1. Pd5Au2Sb in I4/mmm: PBEsol elastic constant C33 216.3 GPa, elastic constant C44 73.52 GPa, Poisson's ratio (Hill average) 0.387, longitudinal speed of sound in a polycrystal 4.210 km/s, transverse speed of sound in a polycrystal 1.807 km/s, elastic Debye temperature 242.5 K
2. CaPdAlSi2 in I-4m2: PBEsol elastic constant C33 214.9 GPa, elastic constant C44 64.20 GPa, Poisson's ratio (Hill average) 0.269, longitudinal speed of sound in a polycrystal 6.320 km/s, transverse speed of sound in a polycrystal 3.555 km/s, elastic Debye temperature 456.0 K
3. BaSrMgPd in R3m: PBEsol elastic constant C33 22.51 GPa, elastic constant C44 6.19 GPa, Poisson's ratio (Hill average) 0.368, longitudinal speed of sound in a polycrystal 2.582 km/s, transverse speed of sound in a polycrystal 1.179 km/s, elastic Debye temperature 119.1 K
4. MnFe2Pt in I4/mmm: PBEsol (remark: not the ground state) elastic constant C33 256.1 GPa, elastic constant C44 77.94 GPa, largest spin moment on one atom 3.114 μB
5. SrScPt2Ga2 in P-3m1: PBEsol elastic constant C33 100.1 GPa, elastic constant C44 21.14 GPa, Poisson's ratio (Hill average) 0.340, longitudinal speed of sound in a polycrystal 3.752 km/s, transverse speed of sound in a polycrystal 1.846 km/s, elastic Debye temperature 226.8 K
6. Ag2MnSiS4 in I-42m: r²SCAN elastic constant C33 86.06 GPa, elastic constant C44 19.35 GPa, largest spin moment on one atom 4.378 μB, Poisson's ratio (Hill average) 0.378, longitudinal speed of sound in a polycrystal 4.610 km/s, transverse speed of sound in a polycrystal 2.044 km/s
7. In3GaP2Sb2 in P3m1: PBEsol elastic constant C33 110.4 GPa, elastic constant C44 22.12 GPa, Poisson's ratio (Hill average) 0.294, Vickers hardness (empirical estimate) 3.928 GPa
8. PdAuSb4 in P4/mmm: PBEsol elastic constant C33 119.5 GPa, elastic constant C44 5.65 GPa, Poisson's ratio (Hill average) 0.445, longitudinal speed of sound in a polycrystal 3.453 km/s, transverse speed of sound in a polycrystal 1.091 km/s, elastic Debye temperature 127.3 K
9. MgPt8 in I4/mmm: PBEsol elastic constant C33 340.4 GPa, elastic constant C44 119.1 GPa, Poisson's ratio (Hill average) 0.335, longitudinal speed of sound in a polycrystal 4.410 km/s, transverse speed of sound in a polycrystal 2.199 km/s, elastic Debye temperature 298.0 K
10. MgPt4Pd4 in I4/mmm: PBEsol elastic constant C33 282.7 GPa, elastic constant C44 113.7 GPa, Poisson's ratio (Hill average) 0.336, longitudinal speed of sound in a polycrystal 4.564 km/s, transverse speed of sound in a polycrystal 2.270 km/s, elastic Debye temperature 308.9 K
11. NbSiSe in P4/nmm: rVV10 elastic constant C33 55.98 GPa, elastic constant C44 11.46 GPa, Poisson's ratio (Hill average) 0.265
12. Sc4FeRh3 in I4/mmm: r²SCAN elastic constant C33 264.9 GPa, elastic constant C44 59.82 GPa, Poisson's ratio (Hill average) 0.293, longitudinal speed of sound in a polycrystal 5.811 km/s, transverse speed of sound in a polycrystal 3.144 km/s, elastic Debye temperature 413.5 K
13. Ru2CoAl3 in P4/mmm: PBEsol elastic constant C33 340.3 GPa, elastic constant C44 133.2 GPa, Poisson's ratio (Hill average) 0.265, longitudinal speed of sound in a polycrystal 6.958 km/s, transverse speed of sound in a polycrystal 3.933 km/s, elastic Debye temperature 559.7 K
14. LaAu4 in I4/mmm: HSE06 elastic constant C33 139.6 GPa, elastic constant C44 12.50 GPa, Poisson's ratio (Hill average) 0.416, longitudinal speed of sound in a polycrystal 2.958 km/s, transverse speed of sound in a polycrystal 1.121 km/s, elastic Debye temperature 135.5 K
15. Ru3RhAl4 in I4/mmm: PBEsol elastic constant C33 355.4 GPa, elastic constant C44 129.7 GPa, Poisson's ratio (Hill average) 0.271, longitudinal speed of sound in a polycrystal 6.809 km/s, transverse speed of sound in a polycrystal 3.817 km/s, elastic Debye temperature 535.9 K
16. WGe2 in P6222: PBEsol elastic constant C33 377.9 GPa, elastic constant C44 101.2 GPa, Poisson's ratio (Hill average) 0.265, longitudinal speed of sound in a polycrystal 5.244 km/s, transverse speed of sound in a polycrystal 2.963 km/s, elastic Debye temperature 398.3 K